Simulation summary

Hg2Zn2S3Te (space group Pm) / HSE / computed maximum gap around the Fermi energy: 0.358 eV / computed gap between the highest occupied and lowest unoccupied levels: 0.358 eV
Zr3NbC2N2 (space group R-3m), (11-20) surface, 6.4 Å film / r²SCAN / surface energy σ: 3.09 J/m^2